At the r2SCAN level, Nb2PdCu (space group P4/mmm) shows an absorption of a small sphere in water (400 to 700 nm) of 16 μm²/μm³ and an absorption of a small sphere in water (700 to 1350 nm) of 3.7 μm²/μm³.

At the r2SCAN level, AlNi2Nd2 (space group Immm) shows an absorption of a small sphere in water (400 to 700 nm) of 16 μm²/μm³ and an absorption of a small sphere in water (700 to 1350 nm) of 4.8 μm²/μm³.